We ran r²SCAN on the (201) surface of molybdenum aluminum silicide (MoAlSi) [C2] and found that its E_vac − E_F is 4.57 eV.

When the (110) surface of Fe2VAl [Fm-3m] (no spin) is calculated with r²SCAN, the E_vac − E_F is 4.79 eV.

When L12 MgAl3(111) surface is calculated with r²SCAN, the E_vac − E_F is 3.90 eV.

When intermetallic TaPd3(20-21) surface [P6_3/mmc] is calculated with r²SCAN, the E_vac − E_F is 4.88 eV.

When dimolybdenum phosphide(010) surface [Pnnm] is calculated with r²SCAN, the E_vac − E_F is 4.56 eV.

We ran r²SCAN on the (331) surface of Rh2As [Fm-3m] and found that its E_vac − E_F is 4.68 eV.

When the (101) surface of lanthanum silicide (La2Si) [I4/mcm] is calculated with r²SCAN, the E_vac − E_F is 2.43 eV.

We ran r²SCAN on the (101) surface of Sc2CoRhGe2 [P21/m] and found that its E_vac − E_F is 3.50 eV.